Within HSE06, the (11$\bar{2}$0) AuInPd surface [R$\bar{3}$m] (4.4 Å thick film) is found to have a WF of 4.37 eV.
Within HSEsol, the (110) NbZn$_{5}$Zr$_{4}$ surface [P4/mmm] (4.8 Å thick film) is found to have a WF of 4.40 eV.
Within HSE06, the (110) surface of Zr3ZnIn2 [P4/mmm] (8.7 Å film) is found to have a WF of 3.93 eV.
the (001) Au$_{2}$Pd$_{3}$Sn$_{2}$ surface [C2/m] (19.6 Å thick film) was studied in r2SCAN, where its WF equals 4.56 eV.
the (001) AlCrCu surface [P4/nmm] (8.4 Å thick film) was studied in r2SCAN, where its WF equals 4.82 eV.
A (001) thin film of Ta$_{2}$W (about 10 Å thick, with niobium in place of the outermost tantalum) was studied in HSEsol, where its WF equals 3.87 eV.
The (100) surface of NiBi [Cmcm] (7.4 Å film) was studied in PBEsol, where its WF equals 4.23 eV.
Within r2SCAN+rVV10, the (010) surface of Ta5Cr [Cmmm] (13.6 Å film) is found to have a WF of 4.92 eV.